Computed values

thermal ALD of Ir on Ir(111) from Ir(acac)3, then AlH3(N(CH3)3), doses: 10 Pa for 2 s then 100 Pa for 10 s, with 5 s purges, acac: acetylacetonate by a mean-field microkinetic model on rev-vdW-DF2 (worse than guessing on published processes) (remark: this model missed its lab check; the model has no sink for the precursor's carbon, so any that stays limits growth; the cycles deposit an excess of the co-reactant's metal, with solid IrAl favoured; the co-reactant alone keeps depositing its own metal) -> net areal density of Ir atoms added per cycle at 400 °C 0.00 atoms/nm²
thermal ALD of IrSi on Si-terminated IrSi(011) (axes b < a < c) from Ir(CH2CHCH2)3, then SiH4, doses: 10 Pa for 2 s then 100 Pa for 10 s, with 5 s purges by a mean-field microkinetic model on r2SCAN+rVV10//rev-vdW-DF2 (worse than guessing on published processes) (remark: this model missed its lab check; growth from the precursor alone may be false; the model has no sink for the precursor's carbon, so any that stays limits growth; no growth of IrSi, with solid SiC favoured; that may be false, as this functional puts deposition too far uphill) -> net areal density of Ir atoms added per cycle at 200 °C 0.00 atoms/nm², net areal density of Si atoms added per cycle at 200 °C 0.00 atoms/nm²